Simulation summary

Calculations on BaAg2SnS2Se2 in No. 5 with LAK yield an electron effective mass of 0.28 m_e.

With rMGGAC, we obtain for Mg2PbS3 in No. 164 an electron effective mass of 0.46 m_e.

Calculations on CsRb5Cl2Br4 in No. 12 with vdW-DF2 yield an electron effective mass of 0.38 m_e.

Calculations on Au2SnS3 in No. 9 with PBEsol+D3(BJ) yield an electron effective mass of 0.31 m_e.

Calculations on ZnSnCl6 in No. 148 with r²SCAN yield an electron effective mass of 0.55 m_e.

With r²SCAN, we obtain for SrPb2Te3 in No. 164 an electron effective mass of 0.20 m_e.

With WC, we obtain for Pb2HgSSe2 in P3m1 an electron effective mass of 0.11 m_e.

With r²SCAN, we obtain for Al3InSb2Bi2 in No. 42 an electron effective mass of 0.03 m_e.

With r²SCAN, we obtain for Cu2InAlSeS3 in No. 1 an electron effective mass of 0.17 m_e.

Calculations on Ti2Pt2GeSi in No. 115 with r²SCAN (remark: doubtful) yield an electron effective mass of 0.58 m_e.

With optB86b-vdW, we obtain for Sb2S2Se in No. 166 an electron effective mass of 0.17 m_e.

With r2SCAN+D3(BJ)-ATM, we obtain for CaIn2Se4 in No. 227 an electron effective mass of 0.17 m_e.

With r²SCAN, we obtain for Mg2PbZnSe4 in No. 121 an electron effective mass of 0.54 m_e.

With optB88-vdW, we obtain for K5AgO2Po in P4/mmm an electron effective mass of 0.47 m_e.

With LDA, we obtain for Ag3VS3Se in No. 160 (remark: doubtful) an electron effective mass of 1.83 m_e.

Calculations on TiSi2C3 in No. 156 with r²SCAN (remark: doubtful) yield an electron effective mass of 0.79 m_e.